Simulation summary

Q: What does DFT-LDA give for WSSe in Cm (+0.8% biaxial strain in the (100) plane)?
A: The direction-averaged hole mass mh (harmonic mean) is 0.701 m₀.

Task: estimate the GGA-PBEsol result for ordered Ge2Sn0.5Si0.5N4 in R3m, no. 160.
Answer: direction-averaged hole mass mh (harmonic mean) 0.724 m₀